First-principles data

Po6Bi5AsSe3 [Cm] / rev-vdW-DF2 / mixing enthalpy with respect to R$\bar{3}$m Po$_2$As$_2$Se and R$\bar{3}$m Po$_2$Bi$_2$Se: 7.345 meV atom⁻¹